Crystal & Space group & Case & Functional & Remark & Result \\
\hline
LaNiGe & I41md & - & PBEsol+DMFT & - & largest persistent d-electron local moment in the paramagnet 0.073 μB; highest instantaneous on-site magnetic moment of the d electrons 1.010 μB; quasi-particle mass in units of the bare band mass 1.184 \\
CuIn2AsSe2 & I-4m2 & +1.5% biaxial strain in the (001) plane & GGA-PBEsol & without LO-TO splitting & highest optical phonon frequency at Γ 216 cm⁻¹ \\